Computed values

Compound; Space group; Case; Method; Remark; Result
fluorine incorporated at one Al lattice site 2.9 Å beneath the NiAl(100) surface (Al-terminated); -; F relaxes off the site; BEEF-vdW on rescaled rev-vdW-DF2 geometries; the same calculation in rev-vdW-DF2 missed its lab check on pure metals; impurity segregation energy, E(this site) − E(same site type 5.7 Å deep) -0.97 eV
RuAl; Pm-3m; substitutional Ti on the Ru site at the [001](110) unstable stacking fault; PBEsol on r²SCAN geometries; "not checked against measurements; the reference site may not be converged; the straight path's top, though a path that relaxes sideways is lower"; "E_seg at the site nearest the fault plane, negative for binding -0.243 eV; E_seg at the near-fault site favoured by r2SCAN but not by this method, negative for binding -0.117 eV"
TiN; Fm-3m; V on Ti's site at the coherent twin boundary through the cations on (111); RPBE on r²SCAN geometries; not checked against measurements; "E_seg at the site nearest the fault plane, negative for binding -0.080 eV; E_seg at the near-fault site favoured by r2SCAN but not by this method, negative for binding 0.037 eV"
RhAl; Pm-3m; substitutional Ni on the Al sublattice at an anti-phase boundary on (110), with a shift of 1/2[1-11], after sliding sideways from the ideal structure; RPBE on r²SCAN geometries; "not checked against measurements; this method finds another magnetic state"; "E_seg at the site nearest the fault plane, negative for binding 0.417 eV; minimum segregation energy among sites near the fault, negative if attractive 0.281 eV"
hydrogen incorporated at one Si lattice site 1.5 Å beneath the IrSi(011) surface (Si-terminated); -; axes b < a < c, H sits at the side of the vacancy, whose formation is included; BEEF-vdW on rescaled rev-vdW-DF2 geometries; "the same calculation in rev-vdW-DF2 missed its lab check on pure metals; reference state: a whole plane shifted sideways, so it may depend on the slab's size"; impurity segregation energy, E(this site) − E(same site type 4.5 Å deep) -0.21 eV
TaSi₂; P6₂22; Mn substituting for Ta at the (0001) stacking fault, with a shift of 1/6[2-1-10]; PBEsol on r²SCAN geometries; "not checked against measurements; this method finds another magnetic state"; "E_seg at the site nearest the fault plane, negative for binding 0.297 eV; minimum segregation energy among sites near the fault, negative if attractive -0.078 eV"
single Ag_Si substitutional defect in the first atomic layer of tetragonal MoSi₂(110) with mixed Mo/Si termination; -; -; r²SCAN+rVV10 on rescaled rev-vdW-DF2 geometries; "the same calculation in rev-vdW-DF2 missed its lab check on pure metals; reference state: run without spin, though it may be magnetic"; impurity segregation energy, E(this site) − E(same site type 4.5 Å deep) -2.59 eV
Ge; Fd-3m; O interstitial at the (111) CTB, charge 0; HSE06 on r²SCAN geometries (VASP); not checked against measurements; E_seg at the most favorable fault site, negative for attraction to the fault -0.096 eV